Within r2SCAN+U+rVV10, monoclinic Cl6NiU in C2/m is found to have an in-plane hole effective mass of 12 m0, a valence band DOS mass of 14 m0, a valence-band effective DOS at 300 K of 1.3e+21 cm^-3, a splitting between the top valence band and the next same-spin band of 0.00 eV and an E_VBM − E_VBM(opposite spin) of 1.58 eV.
Within r2SCAN+U+rVV10, monoclinic Br12Mn5Sn in C2/m is found to have an in-plane hole effective mass of 2.8 m0, a valence band DOS mass of 4.7 m0, a valence-band effective DOS at 300 K of 2.5e+20 cm^-3, a splitting between the top valence band and the next same-spin band of 0.58 eV and an E_VBM − E_VBM(opposite spin) of 0.08 eV.
monoclinic H2O14PdS4 in P21/c was studied in r2SCAN+rVV10, where its in-plane hole effective mass equals 2.7 m0, its valence band DOS mass equals 2.9 m0, its valence-band effective DOS at 300 K equals 1.2e+20 cm^-3, its splitting between the top valence band and the next same-spin band equals 0.10 eV and its E_VBM − E_VBM(opposite spin) equals 0.67 eV.
monoclinic Br12MnSn5 in C2/m was studied in r2SCAN+U+rVV10, where its in-plane hole effective mass equals 1.7 m0, its valence band DOS mass equals 4.0 m0, its valence-band effective DOS at 300 K equals 2e+20 cm^-3, its splitting between the top valence band and the next same-spin band equals 0.00 eV and its E_VBM − E_VBM(opposite spin) equals 0.02 eV.
monoclinic Br4CaEu in P2/m was studied in r2SCAN+rVV10, where its in-plane hole effective mass equals 18 m0, its valence band DOS mass equals 18 m0, its valence-band effective DOS at 300 K equals 1.8e+21 cm^-3 and its splitting between the top valence band and the next same-spin band equals 0.00 eV.
Within r2SCAN+rVV10, triclinic C14H18CuMo4N10O13 in P-1 is found to have an in-plane hole effective mass of 42 m0, a valence band DOS mass of 8.4 m0, a valence-band effective DOS at 300 K of 6.1e+20 cm^-3, a splitting between the top valence band and the next same-spin band of 0.00 eV and an E_VBM − E_VBM(opposite spin) of 0.05 eV.
Within r2SCAN+rVV10, triclinic P2S6V in P1 is found to have an in-plane hole effective mass of 2.4 m0, a valence band DOS mass of 2.6 m0, a valence-band effective DOS at 300 K of 1.1e+20 cm^-3, a splitting between the top valence band and the next same-spin band of 0.12 eV and an E_VBM − E_VBM(opposite spin) of 0.21 eV.
CrAmO6 in C2 was studied in r2SCAN+rVV10, where its in-plane hole effective mass equals 4.9 m0, its valence band DOS mass equals 6.2 m0, its valence-band effective DOS at 300 K equals 3.8e+20 cm^-3, its splitting between the top valence band and the next same-spin band equals 0.20 eV and its E_VBM − E_VBM(opposite spin) equals 0.28 eV.
Within r2SCAN+rVV10, orthorhombic CuMoO6Te in P21212 is found to have an in-plane hole effective mass of 3.7 m0, a valence band DOS mass of 3.2 m0, a valence-band effective DOS at 300 K of 1.5e+20 cm^-3, a splitting between the top valence band and the next same-spin band of 0.10 eV and an E_VBM − E_VBM(opposite spin) of 0.48 eV.
monoclinic Cl6FeMn in C2/m was studied in r2SCAN+U+rVV10, where its in-plane hole effective mass equals 1.0 m0, its valence band DOS mass equals 2.2 m0, its valence-band effective DOS at 300 K equals 8.2e+19 cm^-3, its splitting between the top valence band and the next same-spin band equals 0.37 eV and its E_VBM − E_VBM(opposite spin) equals 0.17 eV.
Within r2SCAN+U+rVV10, triclinic Cr2F12Mg in P-1 is found to have an in-plane hole effective mass of 7.1 m0, a valence band DOS mass of 8.1 m0, a valence-band effective DOS at 300 K of 5.8e+20 cm^-3, a splitting between the top valence band and the next same-spin band of 0.01 eV and an E_VBM − E_VBM(opposite spin) of 1.48 eV.
monoclinic F8Sn2V in C2/m was studied in r2SCAN+U+rVV10, where its in-plane hole effective mass equals 3.6 m0, its valence band DOS mass equals 2.9 m0, its valence-band effective DOS at 300 K equals 1.2e+20 cm^-3, its splitting between the top valence band and the next same-spin band equals 0.52 eV and its E_VBM − E_VBM(opposite spin) equals 0.32 eV.
Within r2SCAN+rVV10, Hg2PuCl8 in P-1 is found to have an in-plane hole effective mass of 3.5 m0, a valence band DOS mass of 2.9 m0, a valence-band effective DOS at 300 K of 1.3e+20 cm^-3, a splitting between the top valence band and the next same-spin band of 0.01 eV and an E_VBM − E_VBM(opposite spin) of 0.14 eV.
Within r2SCAN+rVV10, triclinic AgO8Re2 in P-1 is found to have an in-plane hole effective mass of 5.2 m0, a valence band DOS mass of 3.6 m0, a valence-band effective DOS at 300 K of 1.7e+20 cm^-3, a splitting between the top valence band and the next same-spin band of 0.39 eV and an E_VBM − E_VBM(opposite spin) of 0.14 eV.
triclinic C16H8Cl2N6NiO4 in P-1 was studied in r2SCAN+rVV10, where its in-plane hole effective mass equals 8.9 m0, its valence band DOS mass equals 5.5 m0, its valence-band effective DOS at 300 K equals 3.2e+20 cm^-3, its splitting between the top valence band and the next same-spin band equals 0.11 eV and its E_VBM − E_VBM(opposite spin) equals 0.08 eV.
Within r2SCAN+U+rVV10, monoclinic Cl12CuMn5 in C2/m is found to have an in-plane hole effective mass of 5.5 m0, a valence band DOS mass of 7.6 m0, a valence-band effective DOS at 300 K of 5.2e+20 cm^-3, a splitting between the top valence band and the next same-spin band of 0.00 eV and an E_VBM − E_VBM(opposite spin) of 0.53 eV.
triclinic C4H12Cu3N20 in P-1 was studied in r2SCAN+rVV10, where its in-plane hole effective mass equals 5.9 m0, its valence band DOS mass equals 6.5 m0, its valence-band effective DOS at 300 K equals 4.1e+20 cm^-3, its splitting between the top valence band and the next same-spin band equals 0.00 eV and its E_VBM − E_VBM(opposite spin) equals 0.01 eV.